First-principles data

formula & system & functional & remark & net Ir growth per cycle at 200 °C [atoms/nm²] \\
\hline
Ir(acac)3/O₂ thermal ALD of Ir on the Ir(111) substrate with an extra NH₃ step ending each cycle & doses: 10 Pa for 2 s then 100 Pa for 10 s then 100 Pa for 10 s, with 5 s purges, acac: acetylacetonate & a mean-field microkinetic model on r²SCAN+rVV10//rev-vdW-DF2 (worse than guessing on published processes) & this model missed its lab check; the model has no sink for the precursor's carbon, so any that stays limits growth; self-limited growth, with solid C favoured & 0.77 \\